YW2Fe10 (Immm) by PBE -> volume 13.3 Å³ per atom
ordered GaP0.25As0.75 (Amm2), (001)-plane biaxial strain: +3% by r2SCAN+rVV10 -> volume 22.6 Å³ per atom
TiCrP4 (Pnnm) by PBE -> volume 13.9 Å³ per atom
Mn6ZnGeC2 (P4/mmm), uniaxial [001] strain of +0.5% by LDA -> net moment 0.71 μB per atom
V7Cu3B2C6 (P6/mmm) by PBE -> energy of formation 0.12 eV per atom
LiGaVS4 (Imma), +3% biaxial strain in the (100) plane by PBEsol -> longest distance from S to its first shell of neighbours 2.562 Å, strain normal to the (100) plane -3.405 %
VReTe4 (P-6m2), at 0.5 GPa by r2SCAN+rVV10 -> net moment 0.32 μB per atom
Zr6BiSb (P-6m2) by SevenNet-l3i5 (machine-learned potential) -> energy of formation -0.30 eV per atom
In5GaSe6, isolated sheet by r2SCAN+rVV10 (remark: doubtful) -> electron affinity 4.15 eV
L12 Fe3Ga, uniaxial [001] strain of +3% by r2SCAN -> net moment 1.81 μB per atom
Pb2Ge3C5 (C2) by PBE -> volume 14.5 Å³ per atom
InB5As6 (Amm2), at 3 GPa by GFN1-xTB (tight binding) (remark: doubtful: it relaxed to a cell whose proportions differ from the given one's by over 8%) -> computed band gap 0.00 eV
PbMgSSe (R3m) by HSE06@PBE -> computed smallest direct gap 2.766 eV
Ta3N5 (Cmcm), (001)-plane biaxial strain: -3.6% by PBE -> mean electron mass 0.35 electron masses
TaVN2 (P-6), uniaxial [0001] strain of +0.75% by PBE -> computed band gap 0.00 eV
ScAgSn2O6 (I-42m) by PBEsol -> volume 12.1 Å³ per atom